According to DFT (r2SCAN), Ca2Ni4ZnAs3 in P-4m2 has a permittivity at 633 nm (ε1) of -4.2 and a permittivity at 633 nm (ε2) of 15. According to DFT (r2SCAN), NiPd3Se4 in P4_2/m has a permittivity at 633 nm (ε1) of 7.9 and a permittivity at 633 nm (ε2) of 18. According to DFT (r2SCAN), Ti2Ni2Cu3 in C2/m has a permittivity at 633 nm (ε1) of 14 and a permittivity at 633 nm (ε2) of 24. According to DFT (r2SCAN), ScCu6Au6 in Immm has a permittivity at 633 nm (ε1) of -8.0 and a permittivity at 633 nm (ε2) of 14. At the DFT (r2SCAN) level, Zr4CAs2N in P-3m1 shows a permittivity at 633 nm (ε1) of 3.6 and a permittivity at 633 nm (ε2) of 16. According to DFT (r2SCAN), ZrRhCuGa in F-43m has a permittivity at 633 nm (ε1) of 6.7 and a permittivity at 633 nm (ε2) of 10. According to DFT (r2SCAN), Ba2Pd2Ga in C2/c has a permittivity at 633 nm (ε1) of -3.9 and a permittivity at 633 nm (ε2) of 15. According to DFT (r2SCAN), Ir5In2B4 in Cm has a permittivity at 633 nm (ε1) of 10 and a permittivity at 633 nm (ε2) of 17. According to DFT (r2SCAN), MgPt2Al5 in Immm has a permittivity at 633 nm (ε1) of -7.4 and a permittivity at 633 nm (ε2) of 21. According to DFT (r2SCAN), Y2InN in R-3m has a permittivity at 633 nm (ε1) of 3.4 and a permittivity at 633 nm (ε2) of 14. At the DFT (r2SCAN) level, Sc6BiP2Se3 in C2/m shows a permittivity at 633 nm (ε1) of 4.9 and a permittivity at 633 nm (ε2) of 7.7. At the DFT (r2SCAN) level, Sr3Au6Ge2Si in P-3m1 shows a permittivity at 633 nm (ε1) of 3.6 and a permittivity at 633 nm (ε2) of 18. According to DFT (r2SCAN), Pt9ZnIn2 in P4/mmm has a permittivity at 633 nm (ε1) of 3.7 and a permittivity at 633 nm (ε2) of 41. According to DFT (r2SCAN), La2Sc2CSb2 in I4/mmm has a permittivity at 633 nm (ε1) of 7.0 and a permittivity at 633 nm (ε2) of 8.0. At the DFT (r2SCAN) level, Ag2BiO3 in Pnna shows a permittivity at 633 nm (ε1) of 4.5 and a permittivity at 633 nm (ε2) of 3.5. According to DFT (r2SCAN), NiPdPtSn in P4/nmm has a permittivity at 633 nm (ε1) of -4.9 and a permittivity at 633 nm (ε2) of 17. According to DFT (r2SCAN), Pt5Ge in C2/m has a permittivity at 633 nm (ε1) of -9.4 and a permittivity at 633 nm (ε2) of 25. At the r²SCAN+rVV10 level, La5SbSe4 in I4/mmm shows a permittivity at 633 nm (ε1) of 1.9 and a permittivity at 633 nm (ε2) of 3.7. At the DFT (r2SCAN) level, Ca2Ni4As3P in P-4m2 shows a permittivity at 633 nm (ε1) of -5.3 and a permittivity at 633 nm (ε2) of 9.7. According to DFT (r2SCAN), Ca5MgCu2 in Immm has a permittivity at 633 nm (ε1) of -11 and a permittivity at 633 nm (ε2) of 6.9. At the DFT (r2SCAN) level, Ac2Sc2Ge2C in I4/mmm shows a permittivity at 633 nm (ε1) of 2.7 and a permittivity at 633 nm (ε2) of 14. At the DFT (r2SCAN) level, Ti6GeTe2 in P-62m shows a permittivity at 633 nm (ε1) of -3.0 and a permittivity at 633 nm (ε2) of 22. At the DFT (r2SCAN) level, Sc3AgAu2 in P4/mmm shows a permittivity at 633 nm (ε1) of -3.0 and a permittivity at 633 nm (ε2) of 5.6. At the DFT (r2SCAN) level, Y2Cu2Sn in Cmmm shows a permittivity at 633 nm (ε1) of -1.3 and a permittivity at 633 nm (ε2) of 12. According to DFT (r2SCAN), Hf2CoNi in Fm-3m has a permittivity at 633 nm (ε1) of 1.3 and a permittivity at 633 nm (ε2) of 16. At the DFT (r2SCAN) level, ScZrCu6 in Pmm2 shows a permittivity at 633 nm (ε1) of 0.51 and a permittivity at 633 nm (ε2) of 13. According to r²SCAN+rVV10, KNpS3 in Pm-3m has a permittivity at 633 nm (ε1) of 4.4 and a permittivity at 633 nm (ε2) of 5.2. According to DFT (r2SCAN), ScZrPt2 in Cmcm has a permittivity at 633 nm (ε1) of -3.3 and a permittivity at 633 nm (ε2) of 17. According to DFT (r2SCAN), CuAu4Sn in Pmmm has a permittivity at 633 nm (ε1) of -17 and a permittivity at 633 nm (ε2) of 16. At the DFT (r2SCAN) level, La4Ge2N in Cmce shows a permittivity at 633 nm (ε1) of 7.8 and a permittivity at 633 nm (ε2) of 12. At the DFT (r2SCAN) level, CrFe4Ir in F-43m shows a permittivity at 633 nm (ε1) of -2.8 and a permittivity at 633 nm (ε2) of 23. According to DFT (r2SCAN), MgZn2Ga8 in C2/m has a permittivity at 633 nm (ε1) of -48 and a permittivity at 633 nm (ε2) of 26.